Computed values

| Formula | Symmetry | Case | Theory | Remark | γ_surf [J m-2] | observed |
|---|---|---|---|---|---|---|
| aluminum oxide(001) surface | #14 | 10.1 Å film | r²SCAN+D3(BJ)-ATM | - | 1.61 | Al2O3 (phase not stated): mean surface energy = 0.905 J/m² (face) |
| Ti3V2N4 | C2/m | (001) surface, 18.6 Å film | DFT (LDA) | doubtful: it includes the strain energy of another functional's geometry | 2.81 | - |
| Pt2Cu3(001) surface | #84 | 7.6 Å film | DFT (r2SCAN) | - | 1.92 | - |
| WNiSi | Pnma | (001) surface, 6.9 Å film | SevenNet-l3i5 (machine-learned potential) | - | 2.45 | - |
| Y2Au(010) surface | #62 | 14.7 Å film | r²SCAN+D3(BJ) | - | 1.38 | - |
| gamma′-TaCo3(311) surface | - | 6.5 Å film | DFT (PBEsol) | - | 3.38 | - |
| Pd4Cu(110) surface | #139 | 3.9 Å film | hybrid DFT (HSE06) | doubtful: it includes the strain energy of another functional's geometry | 1.50 | - |
| Mn5Fe2 | C2/c | (001) surface, 9.4 Å film | DFT (PBEsol) | doubtful | 3.66 | - |
| FePt2Au(11-20) surface | #166 | 8.3 Å film | r²SCAN+rVV10 | doubtful: it includes the strain energy of another functional's geometry | 2.18 | - |
| ScSbO4 | P21/c | (001) surface, 13.2 Å film | MACE-MPA-0 (machine-learned potential) | - | 1.28 | - |
| WAlO4(110) surface | #12 | 9.7 Å film | DFT (r2SCAN) | - | 1.62 | - |
| In4GaAs2Sb3 | Imm2 | (010) surface, 8.9 Å film | DFT (r2SCAN) | - | 0.48 | - |
| Ga3AlBAs5(100) surface | #44 | 7.7 Å film | hybrid DFT (HSE06) | doubtful: it includes the strain energy of another functional's geometry | 0.67 | - |
| nickel carbide(11-20) surface | #182 | 11.3 Å film | PET-OMat-S (machine-learned potential) | - | 2.26 | - |
| SrMgH4(010) surface | #36 | 13.3 Å film | r²SCAN+rVV10 | doubtful: it includes the strain energy of another functional's geometry | 0.47 | - |
| Y3PtPd2Sn3(10-10) surface | #189 | 19.3 Å film | PET-MAD-S 1.6 (machine-learned potential) | - | 1.32 | - |